HfSiO4 (I41/amd, No. 141), vanadium substitutional on hafnium, spin-polarized, total moment 1 μB at charge state 0 and 2 μB at charge state -1
functional: r2SCAN meta-GGA
remark: such values missed their lab check
FWHM at 0 K of the luminescence from hole capture by a centre of charge -1: 0.50 eV

reaction HfCpCl3* → HfCpCl2* + Cl* on Si-terminated HfSi(210) (axes b < c < a)
functional: RPBE//rev-vdW-DF2
remark: this method puts whole depositions too far uphill
reaction energy at infinite separation of the adsorbed species: -0.62 eV

orthorhombic Hf0.5Zr0.5O2 sandwiched between W(001) electrodes with 6.0 additional O atoms/nm², O atom (bonded to 1 W at 1.94 Å and 2 Zr at 2.13 to 2.18 Å; 3.2 Å from the defect's centre; 2.0 Å into the orthorhombic Hf0.5Zr0.5O2 from the electrode's outer plane that the polarization points towards) at interstitial N (in the electrode's outer plane that the polarization points towards) in a stack
functional: LAK ΔSCF on r²SCAN geometries
remark: atoms' shifts narrowly missed their lab check; one small model of the interface; the stack has a lower, rebuilt form; atoms move off their sites; the shift's zero is unsure by a few tenths of an eV
O 1s core-level binding-energy shift relative to the mean line 3 to 5.5 Å from the metal in the defect-free orthorhombic Hf0.5Zr0.5O2: 0.15 eV

amorphous indium gallium zinc oxide with an atomic ratio of In:Ga:Zn = 2:1:1, Zn atom (neighbours O at 1.87, 1.87 and 1.99 Å; nearest metal Zn at 2.86 Å; 2.24 Å from the defect) at an O vacancy (charge +2; the missing O was bonded to 1 In, 2 Ga and 1 Zn; nearest metals In at 1.9 Å, Ga at 2.2 Å, Zn at 2.2 Å, Ga at 2.3 Å and Zn at 2.9 Å)
functional: r2SCAN meta-GGA
remark: such values missed their lab check; a learned potential made the glass
zinc-67 quadrupolar coupling C_Q: 47.1 MHz
asymmetry parameter η of the electric field gradient tensor: 0.71

clean InP(110) surface after uptake of 4.1 N atoms/nm², cell area 1.47 nm²
functional: RPBE//r²SCAN+rVV10
remark: a rebuilt layer, which a real surface needn't reach; r2SCAN+rVV10 missed its lab check on level shifts
change in vacuum level on surface modification, aligned to the potential in the slab interior: -0.17 eV

Cu (Fm-3m, No. 225), (100) cleavage through a layer of substitutional Se on Cu sites, Se at the cleaved surface after relaxation, Se areal density 3.92 nm⁻², i.e. 1 per 4 in-plane primitive cells, uncharged cell, interlayer spacing 1.79 Å at the cut
functional: r2SCAN meta-GGA
electron work function (of the face with Se): 4.6 eV

SiF3CH3 adsorbed on Co/Si-terminated CoSi2(110)
functional: RPBE//rev-vdW-DF2
remark: the same calculation in rev-vdW-DF2 missed its lab check
E_ads (negative if bound): 0.10 eV
ΔE_form (ref. CH4(g), SiH4(g), HF(g), H2(g)): -3.27 eV

SiC (P63mc), recoiling Si atom, 4H polytype, on one of the polytype's inequivalent sites, bonded to 4 C, 192-atom cell at 0 K, kicked about 3° off [000-1], 68° from pointing at a bonded neighbour, on a line that passes 0.2 Å from the C atom 3.1 Å ahead, one trajectory after a recoil of 42.8 eV
functional: PBEsol on r²SCAN geometries
remark: not checked against measurements
trajectory's peak potential energy above that of the defect-free crystal: 28.94 eV

NbSi2 (P6222, No. 180), V_Si–H complex, hydrogen with 1 Si and 1 Nb in its coordination shell
functional: r2SCAN meta-GGA
nearest H–Si separation: 1.68 angstrom
nearest H–Nb separation: 1.92 angstrom
H–vacancy distance (vacancy on the nearest ideal Si site): 1.06 angstrom

Ti3SiC2 (P63/mmc, No. 194), germanium substitutional on titanium (GeTi), energetically preferred site among the inequivalent ones
functional: r2SCAN meta-GGA
remark: not checked against measurements
dissolution energy of Ge with elemental bulk Ge and Ti as reference states: 4.96 eV

Nb (Im-3m, No. 229), B bound to a monovacancy, vacancies in thermal equilibrium, B2H6 and H2 partial pressures of 1 bar each, neglecting compound formation
functional: r²SCAN+rVV10 on rescaled r²SCAN geometries
remark: not checked against measurements
log10 of the boron solubility (atoms per host atom) at 100 °C: -8.7

the reaction Al(N(CH3)2)(Cp)* → Al(Cp)* + N(CH3)2* on Al/Ru-terminated RuAl(110)
functional: RPBE//rev-vdW-DF2
remark: an adsorbate's ring lies on the surface, and has nearly left its metal; the saddle has no imaginary mode on a rigid slab; a much lower path may exist
forward barrier E_a,fwd, referenced to the adsorbed reactant: 1.03 eV

CuAu-I ordered InGaAs2 (P-4m2), Pd on Ga's site, net spin 0 μB at charge +1 and 1 μB at charge 0
functional: r2SCAN meta-GGA
remark: from an extrapolated curve; such barriers missed their lab check, and real ones can be far lower
height of the crossing point above the initial-state minimum in the configuration coordinate diagram, electron capture at q = +1: 0.22 eV

zircon-type ZrSiO4, aluminum substitutional on silicon next to an aluminum substitutional on silicon (AlSi–AlSi), charge -1, spin 1/2, about Cs symmetry, nucleus: O with 1 Si at 1.63 Å and 2 Zr at 2.13 to 2.32 Å, 2.79 Å from the atom with the most spin, mean of 2 alike
functional: HSE06 hybrid DFT
remark: this charge is never the stable one
oxygen-17 hyperfine interaction tensor eigenvalue closest to zero: 0.27 MHz
¹⁷O HFC principal value A_ii (second largest in magnitude): 0.41 MHz
¹⁷O A-tensor eigenvalue of largest magnitude: -15.6 MHz
core spin-polarisation contribution to A_iso(¹⁷O): 4.20 MHz

single Au adatom on the uncovered wurtzite ZnO(10-10) surface
functional: transition-state theory on rev-vdW-DF2 with r²SCAN+rVV10's prefactor
remark: the same calculation in r2SCAN+rVV10 missed its lab check on barriers
adatom hop rate per path along the easy diffusion direction at 25 °C: 1.1e+09 s⁻¹
adatom hop rate per path along the easy diffusion direction at 100 °C: 4.6e+09 s⁻¹
adatom hop rate per path along the easy diffusion direction at 250 °C: 2.4e+10 s⁻¹
adatom hop rate per path along the easy diffusion direction at 400 °C: 6e+10 s⁻¹

amorphous In-Ga-Zn oxide (In:Ga:Zn = 10:1:1), O atom (bonded to 2 In and 1 Zn; to 3 In and 1 Zn without the defect; 3.34 Å from the defect) at an O vacancy (charge +2; the missing O was bonded to 2 In and 1 Zn; nearest metals In at 2.4 Å, Zn at 2.5 Å, In at 2.6 Å, In at 3.3 Å and In at 3.6 Å)
functional: HSE06 on r²SCAN geometries
remark: such values missed their lab check; a learned potential made the glass; the structure isn't a minimum in HSE06; includes a lasting rearrangement of the glass
¹⁷O quadrupole coupling C_Q (eQV_zz/h): 3.98 MHz